Relaxed structures from a DFT study of interstitial H in amorphous In-Sn oxide (In:Sn = 5:1)

They can include metastable forms and reference structures, such as a clean host or a free molecule. Learned potentials proposed many of the starting structures, and made any amorphous part.

A periodic cell (HIn50O95Sn10, charge +1), relaxed in r2SCAN:
156
Lattice="12.6613 0 0 0 12.6613 0 0 0 12.6613" pbc="T T T"
In 12.629 8.525 0.139
O 3.918 10.896 0.14
O 3.973 3.707 0.235
In 10.344 6.025 0.247
In 4.319 5.773 0.31
O 1.995 8.954 0.522
In 11.462 12.442 0.519
In 7.028 8.042 0.624
O 10.612 8.216 0.637
In 9.172 2.178 0.832
O 7.928 10.171 0.835
In 1.766 11.181 0.799
Sn 0.762 5.042 0.86
O 0.864 0.577 0.987
O 12.298 10.589 1.005
O 5.034 8.541 1.052
O 2.414 6.09 1.157
In 7.16 4.761 1.349
O 8.52 6.457 1.376
O 8.007 0.56 1.542
O 1.412 3.438 1.886
O 11.686 5.246 1.852
O 10.844 1.176 1.957
O 5.453 5.826 2.143
In 6.098 1.018 2.224
In 3.461 2.935 2.182
In 4.434 10.307 2.223
O 5.755 3.133 2.305
O 8.759 3.598 2.262
In 2.108 7.768 2.394
O 0.067 8.176 2.416
O 3.992 0.954 2.495
In 0.226 1.872 2.518
O 6.143 11.468 2.572
O 2.474 10.996 2.679
Sn 7.864 10.536 2.844
O 7.283 8.525 2.91
In 11.528 9.881 2.916
O 9.721 11.153 2.997
In 8.826 7.105 3.422
O 3.708 8.526 3.409
In 5.518 7.426 3.573
In 10.148 3.798 3.719
O 1.404 6.186 3.698
In 10.502 0.284 3.945
In 12.044 6.74 3.903
In 5.581 4.351 3.97
O 10.43 8.427 3.975
O 12.133 11.595 3.988
In 2.906 12.585 4.022
O 1.504 1.466 4.072
O 7.242 5.747 4.101
O 6.947 0.885 4.186
O 11.551 2.347 4.168
O 3.416 3.652 4.239
O 10.208 5.744 4.251
O 4.403 10.857 4.429
O 4.454 5.984 4.672
O 7.552 10.549 5.011
Sn 2.494 5.375 5.144
In 5.907 12.015 5.14
O 0.901 9.292 5.189
In 3.067 9.468 5.274
O 8.974 3.421 5.483
O 9.363 0.686 5.619
O 6.004 3.146 5.603
O 4.222 0.61 5.745
In 0.471 2.247 5.709
O 5.614 8.211 5.655
O 2.051 11.62 5.71
Sn 7.585 1.874 5.805
O 8.46 7.532 5.76
O 0.858 4.414 5.906
Sn 0.144 11.066 5.87
In 8.113 5.38 5.985
O 12.014 7.072 5.997
O 2.718 7.363 6.089
In 3.956 2.701 6.165
In 10.372 8.317 6.226
O 12.296 0.293 6.408
Sn 7.23 9.034 6.396
O 10.953 10.438 6.503
In 4.752 6.536 6.719
In 9.043 11.699 6.833
O 6.928 0.117 6.851
O 3.435 4.805 6.891
In 0.926 7.997 6.971
O 2.138 1.973 7.152
O 3.588 10.128 7.23
O 6.442 5.375 7.255
O 11.942 2.794 7.426
O 8.809 9.684 7.399
In 3.267 12.263 7.353
O 9.554 5.297 7.511
In 9.913 3.216 7.607
O 7.795 2.691 7.696
O 0.442 9.833 7.938
In 0.532 4.575 7.979
O 4.712 2.498 8.136
O 6.359 9.883 8.076
In 0.06 0.779 8.354
O 10.715 7.762 8.421
Sn 6.237 3.798 8.548
O 4.452 7.449 8.572
O 1.154 6.712 8.658
O 8.84 12.602 8.698
Sn 4.5 9.517 8.845
In 11.079 9.876 8.775
O 1.833 12.38 8.793
In 6.729 0.27 9.005
O 7.599 7.586 8.953
In 2.833 2.435 9.13
Sn 9.224 6.401 9.144
O 4.713 12.003 9.157
O 11.75 4.925 9.44
O 11.732 11.852 9.415
O 2.026 4.309 9.539
In 3.116 6.035 9.452
O 10.048 2.466 9.567
O 7.819 4.918 9.73
O 0.684 2.114 9.797
O 5.023 4.907 9.763
Sn 7.529 9.532 9.822
In 1.148 10.651 9.824
O 6.525 2.263 10.019
O 9.48 9.979 10.042
In 12.168 6.938 10.058
O 3.007 9.72 10.161
In 10.089 0.223 10.337
In 6.102 6.673 10.259
O 5.59 8.917 10.493
O 7.042 11.402 10.562
O 12.45 9.047 10.667
In 8.41 3.195 10.794
In 11.607 3.27 10.754
O 10.159 6.647 10.869
O 3.351 1.592 11.016
H 1.33 4.051 11.105
In 4.101 12.223 11.2
O 3.694 6.877 11.29
O 7.967 8.404 11.494
O 1.724 11.886 11.479
O 8.722 1.237 11.62
O 11.659 1.224 11.649
In 1.223 1.288 11.658
In 5.32 2.53 11.817
O 0.81 3.716 11.898
In 3.806 8.89 11.965
In 9.622 9.543 12.119
O 9.889 11.615 12.139
O 10.083 3.891 12.188
O 12.618 6.428 12.183
O 6.303 6.222 12.299
In 7.612 12.171 12.435
O 5.639 0.549 12.462
O 7.192 3.33 12.532

A periodic cell (HIn50O95Sn10, charge +1), relaxed in HSE06:
156
Lattice="12.6613 0 0 0 12.6613 0 0 0 12.6613" pbc="T T T"
In 12.633 8.531 0.124
O 3.896 10.904 0.109
O 4.008 3.71 0.249
In 10.344 6.024 0.244
In 4.326 5.774 0.321
O 1.987 8.96 0.534
In 11.464 12.441 0.502
In 7.022 8.034 0.638
O 10.624 8.22 0.588
In 9.178 2.177 0.828
Sn 0.78 5.046 0.816
O 7.929 10.179 0.843
In 1.752 11.182 0.791
O 0.849 0.585 0.967
O 5.042 8.581 1.045
O 12.286 10.596 1.014
O 2.426 6.073 1.191
In 7.172 4.753 1.371
O 8.528 6.449 1.382
O 7.976 0.596 1.522
O 11.705 5.248 1.749
O 1.415 3.432 1.851
O 10.844 1.15 1.952
O 5.481 5.852 2.14
In 3.462 2.951 2.183
In 4.423 10.335 2.207
In 6.108 1.041 2.273
O 5.773 3.155 2.327
O 8.782 3.589 2.257
In 2.088 7.762 2.396
O 0.056 8.194 2.434
O 4.014 0.994 2.535
In 0.226 1.881 2.503
O 6.136 11.474 2.547
O 2.496 11.059 2.651
Sn 7.831 10.517 2.845
O 7.275 8.503 2.904
In 11.484 9.88 2.901
O 9.678 11.146 3.005
In 8.819 7.083 3.436
O 3.687 8.546 3.394
In 5.489 7.442 3.563
O 1.385 6.201 3.716
In 10.121 3.782 3.752
In 10.489 0.268 3.932
In 12.046 6.784 3.929
In 5.582 4.359 3.987
O 10.399 8.436 3.976
O 12.086 11.556 4.017
In 2.909 12.604 4.037
O 1.475 1.453 4.067
O 11.542 2.343 4.146
O 7.266 5.713 4.121
O 6.945 0.878 4.213
O 3.411 3.658 4.23
O 10.252 5.738 4.183
O 4.398 10.873 4.431
O 4.445 5.988 4.647
O 7.479 10.523 4.969
Sn 2.486 5.367 5.13
O 0.927 9.307 5.225
In 5.899 12.021 5.161
In 3.07 9.479 5.276
O 8.964 3.421 5.504
O 9.355 0.664 5.607
O 5.998 3.127 5.594
In 0.46 2.246 5.707
O 5.618 8.181 5.653
O 2.056 11.626 5.72
O 4.217 0.612 5.771
Sn 7.581 1.87 5.826
O 8.457 7.525 5.774
O 0.861 4.412 5.915
Sn 0.152 11.067 5.875
In 8.089 5.38 6.018
O 11.993 7.134 5.999
O 2.711 7.357 6.075
In 3.954 2.707 6.174
In 10.352 8.359 6.239
O 12.321 0.291 6.414
Sn 7.219 9.038 6.364
O 10.985 10.448 6.563
In 4.732 6.514 6.702
O 3.441 4.794 6.843
O 6.939 0.118 6.86
In 9.085 11.722 6.879
In 0.933 7.986 6.979
O 2.131 2.002 7.16
O 3.631 10.125 7.229
O 6.42 5.362 7.26
O 8.798 9.707 7.321
O 11.929 2.789 7.415
In 3.286 12.241 7.365
O 9.54 5.297 7.524
In 9.914 3.233 7.624
O 7.791 2.711 7.695
In 0.559 4.541 7.985
O 0.469 9.809 7.966
O 4.704 2.543 8.144
O 6.362 9.828 8.085
In 0.075 0.766 8.352
O 10.714 7.763 8.434
O 4.405 7.412 8.546
Sn 6.234 3.802 8.562
O 1.166 6.698 8.661
O 8.826 12.614 8.723
Sn 4.506 9.425 8.822
In 11.121 9.86 8.826
O 1.84 12.367 8.784
In 6.728 0.271 9.019
O 7.629 7.573 8.987
In 2.839 2.417 9.134
Sn 9.25 6.406 9.149
O 4.728 12.101 9.153
O 11.781 4.907 9.432
O 11.711 11.867 9.399
O 2.055 4.297 9.521
In 3.119 6.03 9.5
O 10.035 2.481 9.571
O 7.831 4.925 9.737
O 0.68 2.103 9.79
O 5.042 4.933 9.773
Sn 7.515 9.513 9.843
In 1.185 10.635 9.814
O 6.524 2.279 10.023
O 9.467 9.943 10.025
In 12.193 6.919 10.057
O 3.059 9.743 10.15
In 10.088 0.237 10.341
In 6.17 6.635 10.276
O 5.591 8.853 10.472
O 7.042 11.378 10.57
In 11.599 3.268 10.749
O 12.467 9.049 10.652
In 8.407 3.201 10.804
O 10.189 6.605 10.864
O 3.326 1.583 11.021
H 1.325 4.042 11.079
In 4.11 12.23 11.182
O 3.644 6.881 11.331
O 7.96 8.41 11.518
O 1.68 11.865 11.475
O 8.721 1.239 11.624
O 11.653 1.223 11.638
In 1.21 1.263 11.636
In 5.335 2.523 11.831
O 0.804 3.727 11.871
In 3.804 8.892 11.969
O 0.033 6.463 12.144
In 9.603 9.557 12.12
O 9.891 11.615 12.126
O 10.075 3.877 12.174
O 6.292 6.236 12.31
O 5.635 0.543 12.419
In 7.599 12.18 12.437
O 7.188 3.352 12.532

A periodic cell (HIn50O95Sn10, charge +1), relaxed in r2SCAN:
156
Lattice="12.6613 0 0 0 12.6613 0 0 0 12.6613" pbc="T T T"
O 3.85 11.024 0.024
O 5.907 0.637 0.156
O 4.076 3.649 0.21
In 4.385 5.719 0.316
In 10.389 6.032 0.291
In 12.647 8.508 0.282
In 11.611 12.426 0.401
O 2.056 8.927 0.521
In 7.086 8.043 0.646
Sn 0.779 4.943 0.837
O 10.608 8.209 0.75
In 1.786 11.176 0.799
In 9.276 2.167 0.869
O 7.982 10.173 0.87
O 0.95 0.588 1.021
O 2.451 6.008 1.096
O 5.111 8.654 1.062
O 12.338 10.587 1.117
In 7.242 4.766 1.423
O 8.57 6.452 1.438
O 8.243 0.497 1.704
O 10.966 1.14 1.882
O 1.493 3.431 1.982
O 11.772 5.282 1.956
In 6.228 1.004 2.249
In 3.529 2.877 2.155
O 5.513 5.865 2.164
In 4.467 10.344 2.219
O 5.852 3.14 2.309
O 8.86 3.595 2.303
In 2.225 7.691 2.328
O 4.056 0.912 2.527
In 0.273 1.862 2.55
O 0.188 8.166 2.464
O 2.505 10.953 2.685
O 6.195 11.434 2.684
Sn 7.916 10.491 2.867
O 7.373 8.488 2.968
In 11.65 9.852 3.038
O 9.782 10.991 3.118
O 3.757 8.486 3.424
In 8.924 7.07 3.482
O 1.518 6.179 3.684
In 5.586 7.426 3.663
In 10.433 0.246 3.808
In 10.173 3.752 3.83
In 12.156 6.584 3.821
In 5.614 4.356 3.962
In 2.903 12.551 4.018
O 1.505 1.409 4.12
O 10.655 8.261 4.068
O 12.134 11.622 4.082
O 6.925 0.86 4.227
O 11.528 2.244 4.177
O 3.505 3.589 4.175
O 7.304 5.747 4.151
O 10.302 5.699 4.379
O 4.4 10.788 4.462
O 4.476 5.954 4.701
Sn 2.524 5.251 5.108
O 7.605 10.504 5.101
In 5.936 11.929 5.13
In 3.001 9.436 5.223
O 0.824 9.223 5.281
O 8.945 3.408 5.543
O 9.366 0.68 5.554
O 6.046 3.143 5.59
O 4.249 0.503 5.722
O 0.846 4.284 5.7
O 5.723 8.098 5.74
O 2.009 11.567 5.702
Sn 7.581 1.847 5.82
In 0.42 2.134 5.755
O 8.581 7.534 5.852
In 4.054 2.552 6.046
Sn 0.083 11.049 5.96
In 8.076 5.368 6.061
O 2.708 7.217 6.162
In 10.579 8.079 6.236
O 12.264 6.766 6.276
O 10.844 10.311 6.397
Sn 7.308 8.986 6.498
O 12.318 0.253 6.641
O 3.493 4.557 6.781
In 4.706 6.453 6.771
In 8.972 11.729 6.78
O 6.92 0.106 6.857
O 2.154 1.777 7.068
In 1.072 8.086 7.133
O 6.411 5.343 7.319
O 3.369 9.979 7.251
In 3.222 12.228 7.334
O 11.86 2.922 7.361
In 12.598 4.949 7.511
O 9.557 5.268 7.539
In 9.822 3.122 7.641
O 8.712 9.836 7.645
O 7.722 2.656 7.739
O 0.284 9.917 7.923
O 6.283 9.853 8.051
O 4.637 2.496 8.169
O 10.663 7.798 8.407
In 0.276 0.73 8.54
In 2.676 3.118 8.608
Sn 6.175 3.778 8.628
O 4.414 7.419 8.605
In 10.841 9.976 8.611
O 8.888 0.054 8.654
Sn 4.459 9.474 8.797
O 1.659 4.83 8.89
In 6.746 0.268 9.028
O 7.591 7.587 8.966
O 4.724 11.959 9.001
O 1.966 12.187 8.979
O 1.237 7.491 9.132
Sn 9.225 6.385 9.187
O 11.607 5.143 9.37
O 11.71 11.846 9.391
O 10.13 2.555 9.62
In 2.903 6.28 9.607
O 1.044 2.209 9.765
O 4.886 4.914 9.754
O 7.786 4.912 9.755
Sn 7.526 9.577 9.819
In 0.9 10.48 9.904
O 6.529 2.256 10.078
O 9.477 10.02 10.098
In 6.034 6.681 10.249
In 12.11 7.069 10.163
O 2.993 9.829 10.187
In 10.113 0.26 10.331
O 5.564 8.956 10.466
O 7.095 11.462 10.567
In 11.732 3.452 10.702
In 3.485 11.938 10.716
In 8.502 3.248 10.838
O 10.092 6.752 10.932
O 12.242 9.115 10.906
O 3.775 6.935 11.355
O 11.741 1.234 11.511
O 7.956 8.481 11.51
O 1.375 11.841 11.498
O 3.434 1.209 11.684
O 8.778 1.27 11.656
In 1.225 1.495 11.766
In 5.53 2.464 11.952
O 0.664 3.591 12.045
In 3.887 8.964 11.994
In 9.717 9.513 12.107
O 9.952 11.619 12.149
O 10.158 3.96 12.191
O 12.588 6.412 12.24
O 6.335 6.245 12.296
H 3.738 0.836 12.54
In 7.722 12.168 12.505
O 7.336 3.384 12.581

A periodic cell (HIn50O95Sn10, charge +1), relaxed in HSE06:
156
Lattice="12.6613 0 0 0 12.6613 0 0 0 12.6613" pbc="T T T"
O 5.9 0.658 0.17
O 4.103 3.655 0.233
In 4.391 5.723 0.323
In 10.398 6.039 0.281
In 12.654 8.505 0.264
In 11.598 12.42 0.4
O 2.054 8.926 0.533
In 7.073 8.038 0.662
O 10.621 8.212 0.704
Sn 0.795 4.943 0.795
In 1.777 11.176 0.781
In 9.281 2.156 0.883
O 7.987 10.189 0.889
O 0.927 0.585 0.997
O 2.458 5.997 1.118
O 5.113 8.688 1.056
O 12.331 10.589 1.112
O 8.58 6.444 1.442
In 7.258 4.758 1.452
O 8.219 0.517 1.694
O 10.961 1.107 1.896
O 1.482 3.414 1.94
O 11.807 5.32 1.896
In 3.522 2.895 2.162
O 5.539 5.888 2.16
In 4.463 10.357 2.216
In 6.222 1.021 2.263
O 5.875 3.162 2.331
O 8.889 3.59 2.299
In 2.215 7.691 2.335
In 0.268 1.855 2.538
O 0.184 8.18 2.456
O 4.064 0.955 2.566
O 2.53 11.009 2.649
O 6.191 11.437 2.679
Sn 7.897 10.483 2.876
O 7.371 8.478 2.967
In 11.618 9.844 3.018
O 9.756 10.988 3.132
O 3.749 8.497 3.419
In 8.917 7.05 3.487
O 1.509 6.201 3.705
In 5.576 7.435 3.665
In 10.453 0.222 3.835
In 12.145 6.576 3.761
In 10.138 3.72 3.873
In 5.609 4.363 3.975
In 2.902 12.564 4.028
O 1.473 1.391 4.114
O 10.648 8.242 4.053
O 12.117 11.575 4.098
O 6.918 0.87 4.241
O 11.52 2.237 4.166
O 3.5 3.608 4.169
O 7.317 5.732 4.165
O 10.324 5.679 4.324
O 4.392 10.806 4.458
O 4.48 5.965 4.689
Sn 2.528 5.263 5.106
O 7.557 10.501 5.081
In 5.925 11.947 5.125
In 3.019 9.442 5.235
O 0.869 9.226 5.306
O 9.349 0.664 5.551
O 6.033 3.136 5.586
O 8.917 3.411 5.562
O 4.246 0.518 5.735
O 0.876 4.28 5.711
O 5.748 8.083 5.746
O 2.016 11.571 5.711
Sn 7.565 1.851 5.835
In 0.414 2.138 5.755
O 8.585 7.539 5.86
Sn 0.1 11.03 5.966
In 4.048 2.571 6.056
In 8.049 5.379 6.082
O 2.722 7.229 6.162
In 10.585 8.07 6.229
O 12.255 6.759 6.292
O 10.887 10.274 6.41
Sn 7.316 9.005 6.483
O 12.339 0.241 6.64
O 3.505 4.579 6.755
In 4.704 6.45 6.767
In 8.95 11.762 6.814
O 6.917 0.111 6.866
O 2.156 1.793 7.053
In 1.063 8.064 7.122
O 3.463 10.011 7.233
O 11.821 2.958 7.306
O 6.396 5.335 7.328
In 3.246 12.216 7.332
In 12.624 4.938 7.509
O 9.529 5.286 7.548
O 8.725 9.861 7.592
O 7.715 2.669 7.74
In 9.807 3.163 7.663
O 0.304 9.901 7.935
O 6.311 9.818 8.086
O 4.625 2.538 8.178
O 10.649 7.793 8.405
In 0.288 0.674 8.538
In 2.659 3.082 8.617
Sn 6.178 3.783 8.649
O 4.402 7.411 8.6
In 10.843 9.963 8.605
O 8.862 0.054 8.69
Sn 4.475 9.445 8.797
O 1.696 4.809 8.885
O 7.593 7.579 9.017
O 4.733 11.998 9.019
O 1.981 12.161 8.961
In 6.736 0.26 9.055
O 1.235 7.448 9.104
Sn 9.219 6.395 9.191
O 11.64 5.129 9.357
O 11.689 11.838 9.382
O 10.125 2.566 9.624
In 2.906 6.272 9.611
O 1.032 2.165 9.743
O 4.915 4.931 9.771
O 7.806 4.894 9.751
Sn 7.513 9.564 9.858
In 0.916 10.457 9.897
O 6.521 2.257 10.089
In 12.114 7.059 10.148
O 9.468 9.966 10.082
O 3.012 9.821 10.167
In 10.111 0.274 10.336
In 6.035 6.678 10.259
O 5.558 8.934 10.472
O 7.101 11.45 10.591
In 11.715 3.464 10.703
In 3.48 11.935 10.709
In 8.508 3.256 10.857
O 10.107 6.717 10.917
O 12.28 9.095 10.89
O 3.742 6.931 11.369
O 11.73 1.225 11.514
O 7.951 8.496 11.547
O 1.373 11.825 11.478
O 3.405 1.212 11.662
O 8.783 1.282 11.673
In 1.203 1.484 11.75
In 5.548 2.476 11.968
O 0.665 3.59 12.012
In 3.878 8.961 11.995
In 9.698 9.531 12.114
O 9.947 11.621 12.132
O 10.165 3.966 12.19
O 12.619 6.42 12.209
O 6.316 6.273 12.295
H 3.717 0.862 12.518
In 7.71 12.18 12.519
O 7.334 3.416 12.582
O 3.83 11.017 12.653

A periodic cell (HIn50O95Sn10, charge -1), relaxed in r2SCAN:
156
Lattice="12.6613 0 0 0 12.6613 0 0 0 12.6613" pbc="T T T"
O 3.912 10.891 0.131
In 10.345 6.01 0.247
In 12.632 8.505 0.155
O 3.988 3.701 0.258
In 4.296 5.771 0.298
O 1.996 8.961 0.51
In 11.51 12.451 0.478
In 7.023 8.059 0.608
O 10.617 8.21 0.629
Sn 0.771 4.966 0.802
O 7.926 10.151 0.84
In 1.768 11.201 0.782
In 9.209 2.2 0.851
O 0.931 0.589 1.003
O 5.029 8.541 1.043
O 12.306 10.597 1.012
O 2.391 6.099 1.112
In 7.141 4.793 1.281
O 8.496 6.518 1.332
O 8.003 0.589 1.525
O 10.943 1.247 1.832
O 11.744 5.366 1.845
O 1.486 3.528 2.048
O 8.829 3.797 2.095
O 5.45 5.824 2.129
In 3.494 2.929 2.203
In 4.429 10.307 2.206
In 6.133 1.01 2.29
O 5.8 3.124 2.328
In 2.099 7.753 2.376
O 0.069 8.206 2.423
O 4.032 0.943 2.487
In 0.268 1.916 2.503
O 6.15 11.45 2.54
O 2.473 10.995 2.667
O 7.28 8.505 2.925
In 11.52 9.907 2.94
Sn 7.851 10.502 2.857
O 9.689 11.151 3.003
In 8.833 7.051 3.391
O 3.697 8.528 3.395
H 9.189 1.782 3.543
In 5.513 7.434 3.56
O 1.427 6.212 3.706
In 10.021 3.639 3.754
In 12.02 6.642 3.805
In 10.351 0.394 3.886
O 10.421 8.389 3.94
In 5.612 4.354 3.982
O 12.026 11.666 4.007
In 2.926 12.582 4.003
O 1.548 1.451 4.064
O 7.241 5.753 4.12
O 11.659 2.414 4.154
O 3.472 3.643 4.248
O 10.176 5.647 4.213
O 6.947 0.799 4.252
O 4.406 10.842 4.411
O 4.465 5.997 4.65
O 7.542 10.519 5.025
Sn 2.516 5.367 5.121
O 0.856 9.318 5.165
In 5.892 11.96 5.217
In 3.033 9.483 5.257
O 6.039 3.109 5.593
O 8.947 3.426 5.572
O 4.23 0.593 5.737
In 0.494 2.234 5.698
O 5.64 8.198 5.653
O 2.037 11.606 5.675
O 9.404 0.702 5.81
O 8.487 7.527 5.776
Sn 0.109 11.099 5.846
Sn 7.608 1.824 5.854
O 0.899 4.402 5.891
O 12.032 7.024 5.927
In 8.129 5.387 6
O 2.722 7.386 6.079
In 3.987 2.693 6.161
In 10.41 8.283 6.185
Sn 7.25 9.014 6.413
O 12.327 0.301 6.456
O 10.947 10.398 6.496
In 4.757 6.547 6.713
O 3.494 4.804 6.834
O 6.905 0.081 6.909
In 0.905 8 6.93
In 9.061 11.685 6.909
O 2.183 1.915 7.129
O 6.444 5.371 7.25
O 3.616 10.165 7.195
In 3.214 12.296 7.328
O 11.954 2.807 7.411
O 8.803 9.683 7.445
O 9.563 5.285 7.525
In 9.916 3.19 7.621
O 7.784 2.663 7.744
In 0.484 4.613 7.937
O 0.451 9.824 7.933
O 4.722 2.497 8.138
O 6.358 9.876 8.07
In 0.055 0.795 8.399
O 10.727 7.749 8.386
Sn 6.241 3.797 8.557
O 1.133 6.768 8.644
O 4.444 7.48 8.559
Sn 4.491 9.572 8.842
In 11.091 9.847 8.764
O 1.822 12.366 8.795
O 8.822 12.599 8.762
O 7.609 7.579 8.942
In 6.715 0.271 9.047
In 2.822 2.481 9.117
Sn 9.242 6.391 9.15
O 4.697 11.956 9.172
O 2.046 4.355 9.327
O 11.715 4.961 9.413
In 3.092 6.07 9.432
O 11.722 11.823 9.384
O 10.092 2.479 9.583
O 5.019 4.924 9.745
O 7.824 4.919 9.732
O 0.726 2.149 9.783
Sn 7.543 9.532 9.805
In 1.126 10.667 9.838
O 6.522 2.255 10.027
O 9.498 9.959 10.043
In 12.183 6.946 10.067
O 2.98 9.709 10.15
In 6.084 6.692 10.236
In 10.105 0.222 10.356
O 5.583 8.931 10.481
O 7.053 11.385 10.57
O 12.445 9.065 10.68
In 8.428 3.192 10.792
In 11.671 3.318 10.768
O 10.159 6.693 10.872
O 3.374 1.634 10.997
In 4.048 12.242 11.195
O 3.693 6.885 11.271
O 7.958 8.411 11.476
O 1.743 11.949 11.47
O 11.69 1.133 11.55
O 8.737 1.252 11.641
In 1.241 1.426 11.713
In 5.315 2.512 11.817
In 3.8 8.893 11.95
O 10.063 3.929 12.142
O 12.642 6.419 12.141
In 9.624 9.537 12.119
O 0.563 3.481 12.166
O 9.88 11.607 12.16
O 6.277 6.24 12.279
O 5.63 0.522 12.418
In 7.613 12.178 12.438
O 7.155 3.347 12.49

A periodic cell (HIn50O95Sn10, charge -1), relaxed in HSE06:
156
Lattice="12.6613 0 0 0 12.6613 0 0 0 12.6613" pbc="T T T"
In 12.633 8.504 0.146
O 3.886 10.891 0.11
In 10.344 6.015 0.247
O 4.023 3.695 0.271
In 4.302 5.763 0.3
O 1.986 8.96 0.521
In 11.514 12.453 0.459
In 7.02 8.046 0.62
O 10.622 8.22 0.589
Sn 0.778 4.966 0.778
O 7.923 10.158 0.843
In 1.755 11.202 0.773
In 9.219 2.191 0.857
O 0.916 0.595 0.982
O 5.038 8.575 1.037
O 12.296 10.606 1.014
O 2.399 6.079 1.132
In 7.147 4.777 1.308
O 8.502 6.501 1.341
O 7.957 0.623 1.503
O 10.94 1.224 1.825
O 11.763 5.397 1.793
O 1.485 3.504 2.006
O 8.832 3.766 2.108
O 5.468 5.845 2.122
In 3.498 2.949 2.208
In 4.418 10.331 2.191
In 6.149 1.038 2.366
O 5.814 3.146 2.36
In 2.08 7.742 2.376
O 0.058 8.224 2.438
O 4.056 0.985 2.523
In 0.267 1.907 2.5
O 6.139 11.459 2.511
O 2.493 11.055 2.641
O 7.265 8.484 2.913
In 11.469 9.906 2.914
Sn 7.812 10.486 2.852
O 9.641 11.142 3.006
In 8.82 7.034 3.404
O 3.674 8.545 3.379
H 9.175 1.757 3.549
In 5.482 7.446 3.545
O 1.41 6.216 3.719
In 10.014 3.632 3.771
In 12.012 6.67 3.808
In 10.318 0.373 3.877
O 10.385 8.401 3.932
In 5.611 4.362 4.009
O 11.977 11.636 4.016
In 2.936 12.6 4.012
O 1.527 1.439 4.066
O 11.661 2.426 4.135
O 7.26 5.718 4.133
O 3.466 3.653 4.247
O 10.202 5.643 4.166
O 6.952 0.782 4.291
O 4.402 10.859 4.412
O 4.458 6.004 4.634
O 7.466 10.491 4.978
Sn 2.511 5.369 5.118
O 0.888 9.34 5.202
In 3.04 9.492 5.259
In 5.883 11.961 5.251
O 6.036 3.084 5.585
O 8.948 3.422 5.582
O 5.642 8.175 5.646
In 0.485 2.241 5.695
O 2.039 11.62 5.674
O 4.227 0.597 5.759
O 9.39 0.674 5.812
O 8.48 7.514 5.78
Sn 0.115 11.113 5.825
Sn 7.611 1.817 5.881
O 0.909 4.406 5.91
O 12.01 7.092 5.91
In 8.117 5.379 6.02
O 2.712 7.383 6.069
In 3.989 2.701 6.172
In 10.386 8.325 6.192
Sn 7.242 9.015 6.375
O 12.354 0.306 6.456
O 10.996 10.414 6.549
In 4.747 6.54 6.707
O 3.504 4.805 6.8
O 6.905 0.083 6.932
In 0.904 7.993 6.934
In 9.112 11.699 6.965
O 2.185 1.933 7.134
O 6.431 5.358 7.244
O 3.661 10.173 7.186
O 8.817 9.686 7.34
In 3.216 12.282 7.327
O 11.944 2.806 7.404
O 9.552 5.288 7.536
In 9.921 3.211 7.64
O 7.79 2.688 7.74
In 0.511 4.579 7.955
O 0.478 9.784 7.981
O 4.719 2.535 8.145
O 6.385 9.828 8.075
In 0.073 0.778 8.397
O 10.724 7.746 8.398
O 4.414 7.481 8.538
Sn 6.247 3.803 8.568
O 1.137 6.753 8.643
Sn 4.508 9.546 8.83
In 11.136 9.827 8.808
O 1.83 12.347 8.786
O 8.816 12.609 8.787
O 7.629 7.565 8.979
In 6.711 0.255 9.068
In 2.828 2.478 9.118
Sn 9.256 6.393 9.155
O 4.711 11.958 9.173
O 2.088 4.357 9.31
O 11.745 4.944 9.412
O 11.706 11.836 9.373
In 3.095 6.085 9.455
O 10.08 2.497 9.593
O 7.834 4.913 9.732
O 5.037 4.957 9.735
O 0.728 2.143 9.769
Sn 7.533 9.509 9.83
In 1.157 10.65 9.836
O 6.524 2.258 10.023
O 9.489 9.918 10.017
In 12.197 6.929 10.064
O 3.019 9.721 10.148
In 6.118 6.675 10.249
In 10.106 0.24 10.361
O 5.587 8.896 10.466
O 7.076 11.362 10.573
O 12.459 9.062 10.679
In 8.423 3.198 10.811
In 11.66 3.32 10.771
O 10.18 6.65 10.867
O 3.355 1.63 10.992
In 4.025 12.236 11.173
O 3.664 6.886 11.296
O 11.69 1.139 11.543
O 7.959 8.415 11.503
O 1.723 11.944 11.463
O 8.741 1.258 11.653
In 1.233 1.43 11.699
In 5.322 2.492 11.821
In 3.798 8.892 11.957
O 0.567 3.496 12.136
O 10.06 3.926 12.149
O 0.028 6.439 12.119
In 9.608 9.556 12.116
O 9.884 11.61 12.144
O 5.619 0.498 12.332
O 6.267 6.254 12.284
In 7.591 12.187 12.439
O 7.135 3.371 12.485
